DFT results

- tetragonal Sc3Ni2Au [#123]: r2SCAN total DOS at the Fermi energy calculated with SOC 0.66 per eV per atom
- hexagonal SrPdPt3B [#191]: r2SCAN number of electrons in occupied 4d states per Pd atom 9.5, centre of gravity of the occupied Pd 4d states with respect to the Fermi energy -2.15 eV, number of electrons in occupied 5d states per Pt atom 9.0, centre of gravity of the occupied Pt 5d states with respect to the Fermi energy -3.47 eV, number of electrons in occupied 2p states per B atom 2.5, centre of gravity of the occupied B 2p states with respect to the Fermi energy -5.20 eV
- cubic ZrRh7 [#225]: r2SCAN absorptive part of the interband relative permittivity at 3 eV 17, absorptive part of the interband relative permittivity at 5 eV 9.2
- MgV4O8 [C2]: r2SCAN+U average Bader volume per Mg atom 5.4 Å³, average Bader volume per V atom 7.4 Å³, average Bader volume per O atom 13.8 Å³